DFT results

| crystal | symmetry | case | method | remark | highest phonon wavenumber at q = 0 (without LO–TO splitting) [cm⁻¹] |
|---|---|---|---|---|---|
| Ga₈As₅Sb₃ | R3m, No. 160 | - | r²SCAN | without LO-TO splitting | 265 |
| NbWSSe₃ | P3m1, No. 156 | - | GFN1-xTB (tight binding) | without LO-TO splitting | 402 |
| Nb₂Ni₃RhAl₆ | I4mm, No. 107 | - | PBEsol | without LO-TO splitting | 362 |
| Cs2KInBr4 | P2/m | at 3 GPa | r²SCAN | without LO-TO splitting | 152 |